DFT results

According to r²SCAN+D3(BJ), WMo₃S₈ (P6̄m2) (+3.38% shear, axes [11̄00] and [0001]) has a calculated band gap of 1.0 eV.
At the r2SCAN level, Zr₂NiGe (P2₁/m) shows a calculated band gap of 0.0 eV.
At the HSE06 level, ZnTaPt2 (Pmm2) shows a calculated band gap of 0.0 eV.
According to r²SCAN+rVV10, Ba₂ZnCuP₂ (P6̄m2) has a calculated band gap of 0.0 eV.